First-principles data

compound & space group & case & theory & remark & E_vac − E_CBM [eV] \\
\hline
Mg₂BaS₃ (0 1 0) & Immm & 7.7 Å thick & HSE06 hybrid DFT & - & 2.54 \\
In4PAsSb2 & P3m1 & (11-20) surface, 8.8 Å film & HISS+SOC & - & 3.66 \\
CrRb₂Cl₄ (0 0 1) & I4/mmm & 7.9 Å thick & HSE06 hybrid DFT & doubtful & 2.12 \\
SnPbS₂ & - & (101̄0) thin film, approx. thickness: 8 Å, orientation: {211} (parent cubic basis), substitution: Hg for outermost Pb & DFT (PBEsol) & - & 4.49 \\